Simulation summary

wurtzite gallium nitride, Mn_Ga-V_Ga complex, charge +1, spin 2, about C1 symmetry, nucleus: Ga with 4 N at 1.93 to 1.95 Å, 5.17 Å from the atom with the most spin
functional: HSE06
remark: a state with opposed spins is lower; the ground state is unsure
quadrupole coupling eQVzz/h of ⁶⁹Ga: 9.56 MHz
field-gradient asymmetry η: 0.44
net spin on the atom (in its Voronoi cell): -0.004 electrons
net s spin on the atom (in its PAW sphere): -0.006 electrons
net p spin on the atom (in its PAW sphere): -0.010 electrons
net d spin on the atom (in its PAW sphere): 0.009 electrons

beta-gallium oxide (C2/m), Ir_Ga, charge +1, spin 1/2, on the Ga site with 6 O at a mean 2.00 Å, about Cs symmetry, nucleus: Ga with 6 O at 1.92 to 2.10 Å, 3.1 Å from the atom with the most spin, mean of 2 alike
functional: r2SCAN on HSE06 geometries
quadrupole coupling eQVzz/h of ⁶⁹Ga: 11.3 MHz
net spin on the atom (in its Voronoi cell): -0.001 electrons